DFT results

Calculations on BrKO<sub>3</sub> (space group #160) (+1.2% equibiaxial strain in (0001)) with HSE06@PBE yield a calculated E<sub>g</sub> (direct) of 5.071 eV.